| Formula | Symmetry | Case | Theory | Substitution energy [eV] |
|---|---|---|---|---|
| defect chalcopyrite HgGa2S4 | I-4 | Zn substituting for Hg, 1 in 5 | PBE | -1.24 |
| Y3InN4 | I4/mmm | substitutional gallium impurity at the indium site (GaIn), substituted fraction x = 1/4 | PBEsol | 0.21 |